{"formula": "Si-terminated HfSi(210) (lattice constants b < c < a) with adsorbed HfI4", "xc": "detailed balance with unit sticking on r2SCAN+rVV10//rev-vdW-DF2", "remark": "the same calculation in rev-vdW-DF2 missed its lab check on binding energies", "log10 of the desorption rate constant in s⁻¹ (200 °C)": -19.3, "log10 of the desorption rate constant in s⁻¹ (300 °C)": -12.9, "log10 of the desorption rate constant in s⁻¹ (400 °C)": -8.5}
{"formula": "Zr(N(CH3)2)3Cp adsorbed on Al-terminated D023-ZrAl3(110)", "xc": "detailed balance with unit sticking on optB88-vdW//rev-vdW-DF2", "remark": "the same calculation in rev-vdW-DF2 missed its lab check on binding energies", "log10 of the desorption rate constant in s⁻¹ (200 °C)": 4.0, "log10 of the desorption rate constant in s⁻¹ (300 °C)": 7.0, "log10 of the desorption rate constant in s⁻¹ (400 °C)": 9.0}
{"formula": "acetylacetonate complex Al(acac)Cl2 adsorbed on the Al-terminated (10-11) surface of Ni2Al3", "case": "acac: acetylacetonate", "xc": "detailed balance with unit sticking on r2SCAN+rVV10//rev-vdW-DF2", "remark": "the same calculation in rev-vdW-DF2 missed its lab check on binding energies", "log10 of the desorption rate constant in s⁻¹ (200 °C)": -12.8, "log10 of the desorption rate constant in s⁻¹ (300 °C)": -7.2, "log10 of the desorption rate constant in s⁻¹ (400 °C)": -3.3}
{"formula": "CH3CH(CH3)CH3 adsorbed on the Al-terminated NiAl(100) surface", "xc": "detailed balance with unit sticking on rev-vdW-DF2", "remark": "this method missed its lab check on binding energies", "log10 of the desorption rate constant in s⁻¹ (200 °C)": 11.4, "log10 of the desorption rate constant in s⁻¹ (300 °C)": 12.0, "log10 of the desorption rate constant in s⁻¹ (400 °C)": 12.4}
{"formula": "CF2O* on Pt(111)", "xc": "detailed balance with unit sticking on rev-vdW-DF2", "remark": "this method missed its lab check on binding energies", "log10 of the desorption rate constant in s⁻¹ (200 °C)": 13.2, "log10 of the desorption rate constant in s⁻¹ (300 °C)": 13.4, "log10 of the desorption rate constant in s⁻¹ (400 °C)": 13.5}
{"formula": "AlH2(dmap) adsorbed on Al/Cu-terminated η2-CuAl(001) (axes b < c < a)", "case": "dmap: 1-dimethylamino-2-propoxide", "xc": "detailed balance with unit sticking on rev-vdW-DF2", "remark": "this method missed its lab check on binding energies", "log10 of the desorption rate constant in s⁻¹ (200 °C)": -8.5, "log10 of the desorption rate constant in s⁻¹ (300 °C)": -3.7, "log10 of the desorption rate constant in s⁻¹ (400 °C)": -0.4}
{"formula": "CH2CHCCH adsorbed on Rh(100)", "xc": "detailed balance with unit sticking on RPBE//rev-vdW-DF2", "remark": "the same calculation in rev-vdW-DF2 missed its lab check on binding energies", "log10 of the desorption rate constant in s⁻¹ (200 °C)": -10.0, "log10 of the desorption rate constant in s⁻¹ (300 °C)": -4.9, "log10 of the desorption rate constant in s⁻¹ (400 °C)": -1.4}
{"formula": "CH3NH2 adsorbed on the Al/Ru termination of RuAl(110)", "xc": "detailed balance with unit sticking on optB88-vdW//rev-vdW-DF2", "remark": "the same calculation in rev-vdW-DF2 missed its lab check on binding energies", "log10 of the desorption rate constant in s⁻¹ (200 °C)": 4.4, "log10 of the desorption rate constant in s⁻¹ (300 °C)": 6.4, "log10 of the desorption rate constant in s⁻¹ (400 °C)": 7.9}
{"formula": "ring adsorbate cyclo[CH(SiH3)CHCHCHCH] on MoSi2(110), tetragonal, Mo/Si-terminated", "xc": "detailed balance with unit sticking on r2SCAN+rVV10//rev-vdW-DF2", "remark": "the same calculation in rev-vdW-DF2 missed its lab check on binding energies; some starts fell apart, so it may be short-lived", "log10 of the desorption rate constant in s⁻¹ (200 °C)": -8.1, "log10 of the desorption rate constant in s⁻¹ (300 °C)": -3.3, "log10 of the desorption rate constant in s⁻¹ (400 °C)": 0.1}
{"formula": "SiHI3* on TiSi2(131) (C54 phase, Si/Ti termination, cell with a < b < c)", "xc": "detailed balance with unit sticking on r2SCAN+rVV10//rev-vdW-DF2", "remark": "the same calculation in rev-vdW-DF2 missed its lab check on binding energies; some starts fell apart, so it may be short-lived", "log10 of the desorption rate constant in s⁻¹ (200 °C)": -12.6, "log10 of the desorption rate constant in s⁻¹ (300 °C)": -7.5, "log10 of the desorption rate constant in s⁻¹ (400 °C)": -4.0}
{"formula": "Al(N(CH3)2)2Cp adsorbed on Al/Cu-terminated θ-CuAl2(101)", "xc": "detailed balance with unit sticking on rev-vdW-DF2", "remark": "this method missed its lab check on binding energies; the surface itself rearranges", "log10 of the desorption rate constant in s⁻¹ (200 °C)": -3.5, "log10 of the desorption rate constant in s⁻¹ (300 °C)": 0.7, "log10 of the desorption rate constant in s⁻¹ (400 °C)": 3.6}
{"formula": "N2H4 adsorbed on Ir(100)", "xc": "detailed balance with unit sticking on RPBE//rev-vdW-DF2", "remark": "the same calculation in rev-vdW-DF2 missed its lab check on binding energies", "log10 of the desorption rate constant in s⁻¹ (200 °C)": 7.3, "log10 of the desorption rate constant in s⁻¹ (300 °C)": 9.0, "log10 of the desorption rate constant in s⁻¹ (400 °C)": 10.2}
{"formula": "SiBr2Cl2 adsorbed at the Si-terminated ZrSi2(021) surface, indexed with c < a < b", "xc": "detailed balance with unit sticking on optB88-vdW//rev-vdW-DF2", "remark": "the same calculation in rev-vdW-DF2 missed its lab check on binding energies", "log10 of the desorption rate constant in s⁻¹ (200 °C)": 11.5, "log10 of the desorption rate constant in s⁻¹ (300 °C)": 12.4, "log10 of the desorption rate constant in s⁻¹ (400 °C)": 12.9}
{"formula": "Ru(C2H5)Cp(CO)2 adsorbed on Ru(10-11)", "xc": "detailed balance with unit sticking on optB88-vdW//rev-vdW-DF2", "remark": "the same calculation in rev-vdW-DF2 missed its lab check on binding energies; some starts fell apart, so it may be short-lived", "log10 of the desorption rate constant in s⁻¹ (200 °C)": -15.4, "log10 of the desorption rate constant in s⁻¹ (300 °C)": -9.2, "log10 of the desorption rate constant in s⁻¹ (400 °C)": -4.9}
{"formula": "Sc(MeCp)3 adsorbed on Sc/Si-terminated ScSi(010) (axes c < a < b)", "xc": "detailed balance with unit sticking on rev-vdW-DF2", "remark": "this method missed its lab check on binding energies; an adsorbed state has a lower form, perhaps behind a barrier", "log10 of the desorption rate constant in s⁻¹ (200 °C)": -0.2, "log10 of the desorption rate constant in s⁻¹ (300 °C)": 3.3, "log10 of the desorption rate constant in s⁻¹ (400 °C)": 5.8}
{"formula": "SiClI3 adsorbed on the Co/Si termination of CoSi2(110)", "xc": "detailed balance with unit sticking on optB88-vdW//rev-vdW-DF2", "remark": "the same calculation in rev-vdW-DF2 missed its lab check on binding energies", "log10 of the desorption rate constant in s⁻¹ (200 °C)": 5.1, "log10 of the desorption rate constant in s⁻¹ (300 °C)": 7.2, "log10 of the desorption rate constant in s⁻¹ (400 °C)": 8.6}
{"formula": "NO adsorbed on Hf/N-terminated HfN(100)", "xc": "detailed balance with unit sticking on r2SCAN+rVV10//rev-vdW-DF2", "remark": "the same calculation in rev-vdW-DF2 missed its lab check on binding energies", "log10 of the desorption rate constant in s⁻¹ (200 °C)": -18.0, "log10 of the desorption rate constant in s⁻¹ (300 °C)": -11.9, "log10 of the desorption rate constant in s⁻¹ (400 °C)": -7.7}
{"formula": "SiCl3I adsorbed on the Si/Ti termination of Ti5Si3(0001)", "xc": "detailed balance with unit sticking on r2SCAN+rVV10//rev-vdW-DF2", "remark": "the same calculation in rev-vdW-DF2 missed its lab check on binding energies; run without spin, with rev-vdW-DF2's change with spin added; the program warned about an electronic state", "log10 of the desorption rate constant in s⁻¹ (200 °C)": -9.9, "log10 of the desorption rate constant in s⁻¹ (300 °C)": -5.3, "log10 of the desorption rate constant in s⁻¹ (400 °C)": -2.1}